Calculated properties

Ti2Ba3S7 (Cmmm, #65) was studied in r2SCAN+rVV10, where its formation enthalpy equals -2.0 eV per atom.

A random alloy of Bi1.917Ru0.083Te3 (R-3m, #166) was studied in r2SCAN+rVV10, where its formation enthalpy equals -0.2 eV per atom.